| compound | symmetry | case | method | remark | result |
|---|---|---|---|---|---|
| rhombohedral yttrium oxide fluoride | R$\bar{3}$m | substitutional hafnium impurity at the yttrium site (Hf$_{\mathrm{Y}}$) | HSE06 | spin-orbit coupling matters here, and is left out; less sure for a partly filled d or f shell; a charge may not be stable; the carriers may be the host's own; the host's gap may be too narrow; this method missed its lab check | (0/-1) defect level above the top of the valence band 6.08 eV; (0/-1) defect level below the bottom of the conduction band 0.55 eV |
| dissociative electron ionisation of an isolated MnBr(CO)$_{5}$ molecule into MnBr(CO)$_{4}$⁺, neutral CO and 2 outgoing electrons | - | - | B2GP-PLYP-D3(BJ)//ωB97X-D3(BJ) | not checked against measurements | thermodynamic threshold energy at 0 K 9.95 eV |
| gas-phase reaction Nb(NtBu)(NMe2)3 → Nb(NtBu)H(NMe2)2 + MeN=CH2 | - | - | ωB97M(2)//PBE0-D3(BJ) | not checked against measurements | enthalpy of reaction at 298 K 180.9 kJ/mol |
| clean Si$_{0.5}$Ge$_{0.5}$(100)-p(2×2) with buckled dimers | - | reaction Ge2H6 → GeH2* + H* + GeH3* (in which further bonds part too), in-plane cell area 1.22 nm² | r²SCAN+rVV10 | not checked against measurements; one random arrangement of the alloy; other bonds change too | ΔE, separated reactants → adsorbed products -2.17 eV |
| isolated neutral Fe–Hg atom pair | - | lowest state found, impact parameter b = 0, vs. E$_{cm}$ | scalar-relativistic MP2 | not checked against measurements | minimum approach distance at an energy of 300 eV 0.881 Å |
| hcp Ru(0001) dosed at random with Ti to 7.9 atoms/nm² and then annealed | - | mean value from 2 model surfaces, 101 Å² per periodic surface cell | r²SCAN + Boltzmann transport | this method missed its lab check; the added atoms have clustered; the samples are probably one ordered structure | drift-momentum loss fraction 1 − p on electron scattering (specular = 0) 0.750; dρ/d(1/t) per surface in the thick-film limit 5.37 μΩ cm nm |
| gas-phase dissociation Hf(NEt2)4 → Hf(NEt2)3 + NEt2 | - | - | PBE0-D3(BJ)//ωB97X-D3(BJ) | not checked against measurements | energy required to break the bond at T = 0 K 3.92 eV |
| tungsten monocarbide | P$\bar{6}$m2 | freestanding 1.21-nm-diameter nanowire oriented along the [2$\bar{1}$$\bar{1}$0] direction, 32-atom W$_{16}$C$_{16}$ repeat unit | RPBE on rescaled r²SCAN geometries | this method missed its lab check on elements' work functions | workfunction ϕ 4.55 eV |
| Ca2In | Pnma | r2SCAN structure, axes b < a < c | r²SCAN + SOC + Boltzmann transport with a constant relaxation time | the same calculation in r2SCAN missed its lab check on Hall coefficients for a constant mean free path | ordinary R$_{H}$ at 295 K (H ∥ a, low-field limit, negative if electron-like) -1.86 ×10⁻¹⁰ m³/C; ordinary R$_{H}$ (B ∥ b, B → 0, 295 K) -8.50 ×10⁻¹⁰ m³/C; low-field ordinary Hall coefficient R$_{H}$ at 295 K for B ∥ c -8.56 ×10⁻¹⁰ m³/C; 295 K ordinary Hall coeff. (low field, avg. over directions, − for electrons, + for holes) -6.31 ×10⁻¹⁰ m³/C |
| non-crystalline Ga-Zn oxide of metal composition Ga:Zn = 5:1 | - | O atom (neighbours Ga at 1.81 Å (which has 4 O), Ga at 1.82 Å (4 O); 2.23 Å from the defect) at an O vacancy (charge +1; the missing O was bonded to 3 Ga; nearest metals Ga at 1.8 Å, Ga at 1.9 Å, Ga at 2.9 Å, Zn at 3.7 Å and Ga at 3.7 Å) | r²SCAN | a learned potential made the glass; this form is never the stable one in HSE06 | s contribution to the local spin moment in the PAW sphere 0.014 electrons; on-site p spin magnetisation within the PAW radius 0.039 electrons |
| O-site vacancy near the SiO$_{2}$ (nitrided)/SiC (4H, polar faces) interface | - | 0.4 Å into the amorphous SiO2 from interface 1, the Si face, (0001), of 4H-SiC against nitrided SiO2, total charge 0, reaction: Si-Si + H2O → Si-OH + H-Si | r²SCAN | one path at one site in one model; may include a change elsewhere in the stack; an end point may not be fully relaxed; not checked against measurements | ΔE$_{IS}$ vs. neutral site + H$_{2}$O(g) -0.22 eV; transition-state energy, E$_{TS}$, with the bare neutral site and H$_{2}$O in the gas phase as the energy zero 0.76 eV; energy change from the isolated neutral site and gaseous H$_{2}$O to the final state -1.18 eV |
| bare Ir(111) | - | surface Ir atom (bonded to 9 Ir, and to C of the adsorbate; 0.2 Å above the adsorbate-free surface's top heavy atom; one of 2 alike) beside the adsorbed product of the step W(CO)5* → W(CO)4* + CO* (earlier: W(CO)6 dissociates at its bond to CO), coverage 0.98 per nm² | r²SCAN ΔSCF on r²SCAN+rVV10 geometries | its lab check passed, but had no case like this; the product may have lower forms | Ir 4f7/2 binding energy (referenced to the Fermi level, calibrated to one measured line) 61.10 eV; ΔBE(Ir 4f7/2) vs. the substrate peak 0.30 eV; Ir 4f7/2 XPS shift due to initial-state effects, measured from the substrate's own peak -0.05 eV; relaxation contribution to the Ir 4f7/2 chemical shift with respect to the substrate peak 0.35 eV |
| fluorinated α-Al2O3(0001), with 15.3 F per nm² | - | reaction Al(OH)2* + F* + H2O(g) → Al(OH)3* + HF(g) at a top Al atom (originally bonded to 3 O and 3 F), 1.37 nm² cell | rev-vdW-DF2//r²SCAN+rVV10 | not checked against measurements | reaction energy of the ligand's uptake 0.31 eV |
| adsorbate-free anatase TiO$_{2}$(101) | - | reaction Hf(NMe2)4 → Hf(NMe2)3* + NMe2* (dissociative adsorption), in-plane supercell area 1.16 nm² | rev-vdW-DF2//r²SCAN+rVV10 | r2SCAN+rVV10 missed its lab check on barriers; a higher saddle may lie on the way; a lower path may exist; crowded by its periodic images | surface reaction barrier from the adsorbed reactant, E$_{act}$ 0.64 eV; transition-state energy relative to the separated reactants -2.30 eV; reverse activation barrier E$_{a}$(rev) 0.08 eV; energetic span of the reaction path (largest rise from any state to a later one) 0.64 eV |
| gas-phase reaction PBr → P + Br | - | - | a collision-limit estimate on ωB97M-V//PBE0-D3(BJ) | not checked against measurements | log10 of the upper limit to the high-pressure-limit rate constant (s⁻¹) at 200 °C -14.9; log10 of the upper limit to the high-pressure-limit rate constant (s⁻¹) at 300 °C -9.7; log10 of the upper limit to the high-pressure-limit rate constant (s⁻¹) at 400 °C -6.1 |
| wurtzite AlN with 8.33% Gd on the cation sublattice | - | fully relaxed, single Al$_{44}$Gd$_{4}$N$_{48}$ SQS | LDA | - | static relative permittivity ε$_{r}$ normal to c at constant strain 8.90; static relative permittivity ε$_{r}$ along c at constant strain 10.73 |
| Σ3 (111)[1-10] symmetric tilt grain boundary in bcc Ta | - | - | r²SCAN | this method missed its lab check; a lower structure may exist; may depend on the cell's size | GBE 1.348 J/m^2; excess volume per unit area 0.20 Å |
| (0001)-oriented β-Si$_{3}$N$_{4}$ with surface concentrations of 6.0 × 10¹⁴ NH$_{2}$/cm² and 6.0 × 10¹⁴ NH/cm² | - | F atom (in F4H2NW; bonded to W) of the adsorbed product of the step N-WF5* + NH3 → N-WF4(NH2)* + HF (earlier: WF6 binds at N-H and loses F as HF), at a coverage of 0.67/nm² | r²SCAN on r²SCAN+rVV10 geometries | the product may have lower forms | net Bader charge of the fluorine atom in the ground state -0.69 e; Bader charge on F in the core-hole state, including the charge of the hole 0.03 e; increase in the adsorbate's Bader electron population with the core hole (an overestimate of the charge transfer) 0.34 |
| zinc blende aluminum monophosphide | F$\bar{4}$3m | substitutional fluorine impurity at the phosphorus site (F$_{\mathrm{P}}$), relaxed off-site F configuration, +2 charge state | r²SCAN | - | F–Al distance for the 2 nearest Al atoms among the neighbors of F and of its initial site 1.91 Å; F–Al stretching force constant for the 2 nearest Al atoms among the neighbors of F and of its initial site 2.4 eV/Å²; d(F–Al) for the 3rd–4th closest Al atoms among the neighbours of F and of its original site 3.50 Å; F–Al stretching force constant for the 3rd to 4th nearest Al among the neighbors of F and of its initial site -0.4 eV/Å² |
| decomposition of the HCl adsorbate to Cl and H adatoms on mixed N/Ti-terminated TiN(100) | - | - | harmonic transition-state theory on r²SCAN+rVV10//rev-vdW-DF2 | the same calculation in rev-vdW-DF2 missed its lab check on barriers; no saddle, as the path falls straight to the products; a reactant or product has no intact minimum | log10 of the reverse rate coefficient in s⁻¹ per surface site at 300 °C, for unit coverages of the reacting species 0.6 |
| the gas-phase dissociative electron attachment e⁻ + SiH3(CH2Ph) → SiH2(CH2Ph)⁻ + H | - | - | ωB97M-V//ωB97X-D3(BJ) | not checked against measurements | thermodynamic threshold energy at 0 K 2.41 eV |
| adlayer of atomic Sc on Sc/Si-terminated ScSi(010) (axes c < a < b) | - | slab cell with a surface area of 1.16 nm² | RPBE//rev-vdW-DF2 | not checked against measurements; the program warned about an electronic state | E$_{f}$ per adsorbate at 10.3 nm⁻² (average, referenced to bulk Sc) 0.22 eV |
| As2Se3 | C2/m | interstitial O | r²SCAN+rVV10 with HSE06 band edges | a lower state may be missing; this method missed its lab check | (0/-2) defect level above the top of the valence band 0.58 eV; (0/-2) defect level below the bottom of the conduction band 0.48 eV |
| 4H-carborundum | - | hydrogen interstitial (H$_{\mathrm{i}}$), 4H phase, 0 charge state, spin-1/2 state, near-C_3v geometry | DD-PBE0 on HSE06 geometries | this charge is never the stable one | sum of C atomic spin populations 0.36 electrons; sum of H atomic spin populations 0.46 electrons; sum of Si atomic spin populations 0.18 electrons |